Computed values

## TlNi2Se3 in R-3m
DFT-r2SCAN results
electronic permittivity: 21.78

## YCoO3 in Pnma
DFT-r2SCAN results
electronic permittivity: 8.15
lowest optical vibration at Γ: 122 cm⁻¹
highest vibration at Γ, with the longitudinal shift: 658 cm⁻¹

## Rb2HgO2 in R-3m
DFT-r2SCAN results
electronic permittivity: 2.54
lowest optical vibration at Γ: 62 cm⁻¹
highest vibration at Γ, with the longitudinal shift: 672 cm⁻¹

## KZnScTe3 in Cmcm
DFT-r2SCAN results
electronic permittivity: 7.15
lowest optical vibration: 37 cm⁻¹
highest vibration at Γ, with the longitudinal shift: 244 cm⁻¹
largest principal refractive index: 2.88
largest principal Born charge of Sc: 4.96 e

## ZnUO4 in Imma
DFT-r2SCAN results
electronic permittivity: 5.48

## Rb2GeBr4 in I4/mmm
DFT-r2SCAN results
electronic permittivity: 4.92

## NbRuAs in F-43m
DFT-r2SCAN results
electronic permittivity: 19.93
lowest optical vibration: 201 cm⁻¹
highest vibration at Γ, with the longitudinal shift: 316 cm⁻¹
largest principal refractive index: 4.46
mean Born charge of Ru: -7.23 e

## Ga2TeSe2 in Cc
DFT-r2SCAN results
electronic permittivity: 7.66
lowest optical vibration at Γ: 46 cm⁻¹
highest vibration at Γ, with the longitudinal shift: 289 cm⁻¹

## Ba2CaPbF8 in P4/mmm
DFT-r2SCAN results
electronic permittivity: 2.49
lowest optical vibration: 65 cm⁻¹
top vibration frequency: 369 cm⁻¹

## Sr3TiNb2O10 in Cmcm
DFT-PBEsol results
electronic permittivity: 5.43
lowest optical vibration at Γ: -61 cm⁻¹
highest vibration at Γ, with the longitudinal shift: 834 cm⁻¹

## CsClF2 in R-3m
DFT-HSE06 results
electronic permittivity: 1.95
lowest optical vibration at Γ: 50 cm⁻¹
highest vibration at Γ, with the longitudinal shift: 579 cm⁻¹

## barite-type PbSO4
DFT-HSE06 results
electronic permittivity: 3.26
lowest optical vibration at Γ: -25 cm⁻¹
highest vibration at Γ, with the longitudinal shift: 1251 cm⁻¹

## SrAl2O(BO3)2 in R-3c
DFT-r2SCAN results
electronic permittivity: 2.37

## CsSbB6O12 in R3
DFT-r2SCAN results
electronic permittivity: 2.43

## KPaO3 in Pm-3m
DFT-r2SCAN results
electronic permittivity: 4.11
lowest optical vibration at Γ: 107 cm⁻¹
highest vibration at Γ, with the longitudinal shift: 726 cm⁻¹
mean frequency of the polar vibrations: 176 cm⁻¹

## CsHf2Se3F3 in P-3
DFT-r2SCAN results
electronic permittivity: 5.62